Calculated properties

crystal	system	theory	remark	result
bare W(110)	HfCl4 adsorbed on a full inhibitor layer of CF3COOH (bound by CF3COOH → C2OF3* + O* + ½ H2; 3.4 per nm²), 1.48 nm² cell, gas at 10 Pa	transition-state theory on optB88-vdW//r2SCAN+rVV10	not checked against measurements; with estimated vibrations	log10 of the equilibrium fractional coverage by the intact molecule, ignoring reactions (250 °C) -3.7
β-Si3N4(0001) surface terminated with 6.0 OH nm⁻² and 6.0 NH nm⁻²	H2O adsorbed on a full inhibitor layer of bis(dimethylamino)dimethylsilane (bound by SiMe2(NMe2)2 + H* → SiC4H12N* + C2H7N; 2.0 per nm²), 1.50 nm² cell, gas at 10 Pa	transition-state theory on HSE06-D3(BJ)//r2SCAN+rVV10	r2SCAN+rVV10 missed its lab check on layers' densities and losses; the slab has a lower form	log10 of the equilibrium fractional coverage by the intact molecule, ignoring reactions (250 °C) -9.6
bare cubic TaN(100), distorted	MoO2Cl2 adsorbed, 1.54 nm² cell, gas at 10 Pa	transition-state theory on optB88-vdW//r2SCAN+rVV10	not checked against measurements; its electronic state is in doubt; the ideal slab's distortion is peculiar to this cell	log10 of the equilibrium fractional coverage by the intact molecule, ignoring reactions (250 °C) 0.0
clean (100)-oriented TiN surface	tricarbonyl(trimethylenemethane)ruthenium adsorbed on a full inhibitor layer of 3-hexyne (bound by hexyne → C6H9* + ½ H2; 2.8 per nm²), less one molecule per cell,, 1.78 nm² cell, gas at 10 Pa	transition-state theory on optB88-vdW//r2SCAN+rVV10	not checked against measurements; its electronic state is in doubt; with estimated vibrations	log10 of the equilibrium fractional coverage by the intact molecule, ignoring reactions (250 °C) -6.0
AlN(0001) with 75% of the surface Al atoms bearing NH2 and 25% bearing NH3	bis(acetylacetonato)dicarbonylruthenium adsorbed, 1.00 nm² cell, gas at 10 Pa	transition-state theory on ωB97M-V//r2SCAN+rVV10	not checked against measurements; crowded by its periodic images; the polar slab has an unscreened field	log10 of the equilibrium fractional coverage by the intact molecule, ignoring reactions (250 °C) -8.2
a-HfO2 with a surface OH coverage of 6.7 per nm²	(cyclopentadienyl)tris(dimethylamido)hafnium adsorbed on a full inhibitor layer of (dimethylamino)trimethylsilane (bound by SiMe3(NMe2) + H* → SiC3H9* + C2H7N; 2.5 per nm²), less one molecule per cell,, 1.19 nm² cell, gas at 10 Pa	transition-state theory on rev-vdW-DF2//r2SCAN+rVV10	not checked against measurements; one patch of a glass that a learned potential made; with estimated vibrations	log10 of the equilibrium fractional coverage by the intact molecule, ignoring reactions (250 °C) -6.9
a-Al2O3 with a surface OH coverage of 7.2 per nm²	MoO2Cl2 adsorbed on a full inhibitor layer of trichloro(propyl)silane (bound by Si(nPr)Cl3 + H* → SiC3H7Cl2* + HCl; 2.7 per nm²), less one molecule per cell,, 1.11 nm² cell, gas at 10 Pa	transition-state theory on rev-vdW-DF2//r2SCAN+rVV10	not checked against measurements; one patch of a glass that a learned potential made; the slab has a lower form; with estimated vibrations	log10 of the equilibrium fractional coverage by the intact molecule, ignoring reactions (400 °C) -7.3
bare molybdenum(110)	MoCl5 adsorbed on a full inhibitor layer of imidazole (bound by imidazole → C3H3N2* + ½ H2; 5.9 per nm²), less one molecule per cell,, 1.54 nm² cell, gas at 10 Pa	transition-state theory on rev-vdW-DF2//r2SCAN+rVV10	not checked against measurements; each molecule is taken to wait as the bound ion; the adsorbed precursor is ionized, so this holds only at about one per cell; with estimated vibrations	log10 of the equilibrium fractional coverage by the intact molecule, ignoring reactions (400 °C) 0.0
methylated a-SiO2 (SiOCH model) with 2.8 Si-CH3 and 1.4 OH per nm²	tricarbonyl(2,3-dimethylbutadiene)ruthenium adsorbed, 1.45 nm² cell, gas at 10 Pa	transition-state theory on HSE06-D3(BJ)//r2SCAN+rVV10	not checked against measurements; one patch of a glass that a learned potential made; the slab may have a lower form	log10 of the equilibrium fractional coverage by the intact molecule, ignoring reactions (250 °C) -8.2
bare Ru(0001)	NH3 adsorbed on a full inhibitor layer of acetylacetone (enol) (bound by Hacac → C5H7O2* + ½ H2; 2.5 per nm²), 1.57 nm² cell, gas at 10 Pa	transition-state theory on rev-vdW-DF2//r2SCAN+rVV10	r2SCAN+rVV10 missed its lab check on layers' densities and losses	log10 of the equilibrium fractional coverage by the intact molecule, ignoring reactions (250 °C) -7.3
Ge(100)-(2×1):H with one H per dimer atom	SiH3Cl adsorbed, 1.28 nm² cell, gas at 10 Pa	transition-state theory on HSE06-D3(BJ)//r2SCAN+rVV10	not checked against measurements	log10 of the equilibrium fractional coverage by the intact molecule, ignoring reactions (250 °C) -7.9
hydroxylated m-ZrO2(-111) with 4.5 bridging OH/nm²	HfCl4 adsorbed on a full inhibitor layer of aniline (bound by aniline + OH* → C6H6N* + H2O; 2.3 per nm²), 1.33 nm² cell, gas at 10 Pa	transition-state theory on HSE06-D3(BJ)//r2SCAN+rVV10	not checked against measurements; with estimated vibrations	log10 of the equilibrium fractional coverage by the intact molecule, ignoring reactions (250 °C) 0.0
bare copper(111)	HfCl4 adsorbed on a full inhibitor layer of pyridine (bound by pyridine → C5H4N* + ½ H2; 4.7 per nm²), 1.48 nm² cell, gas at 10 Pa	transition-state theory on r2SCAN+rVV10	not checked against measurements; with estimated vibrations	log10 of the equilibrium fractional coverage by the intact molecule, ignoring reactions (250 °C) -9.8
OH-terminated wz-CoO(0001), 5.7 bridge-bonded OH per nm², a model for cobalt's native oxide	tetrakis(dimethylamido)hafnium adsorbed on a full inhibitor layer of acetic acid (bound by AcOH + OH* → C2H3O2* + H2O; 5.7 per nm²), 1.40 nm² cell, gas at 10 Pa	transition-state theory on HSE06-D3(BJ)//r2SCAN+rVV10	not checked against measurements; with estimated vibrations	log10 of the equilibrium fractional coverage by the intact molecule, ignoring reactions (250 °C) -11.0